Computed values

According to HSE, the Fe_Ga-S_N complex in gallium(III) nitride (charge 0, spin 2, about Cs symmetry, nucleus: Ga with 4 N at 1.91 to 1.97 Å, 3.23 Å from the atom with the most spin, mean of 2 alike) has a quadrupole coupling eQVzz/h of ⁶⁹Ga of -10.7 MHz, a field-gradient asymmetry η of 0.83, a net spin on the atom (in its Voronoi cell) of 0.007 electrons, a net s spin on the atom (in its PAW sphere) of 0.002 electrons, a net p spin on the atom (in its PAW sphere) of 0.003 electrons and a net d spin on the atom (in its PAW sphere) of 0.003 electrons.

At the HSE level, Be on Ga's site next to Ca on Ga's site in β-Ga2O3 in C2/m (charge -1, spin 1/2, on the Ga site with 4 O at a mean 1.84 Å and the Ga site with 6 O at a mean 2.00 Å, about C1 symmetry, nucleus: Ga with 6 O at 1.92 to 2.06 Å, 2.06 Å from the atom with the most spin) shows a quadrupole coupling eQVzz/h of ⁶⁹Ga of 17.6 MHz, a field-gradient asymmetry η of 0.79, a net spin on the atom (in its Voronoi cell) of -0.005 electrons, a net s spin on the atom (in its PAW sphere) of -0.003 electrons, a net p spin on the atom (in its PAW sphere) of -0.005 electrons and a net d spin on the atom (in its PAW sphere) of 0.001 electrons.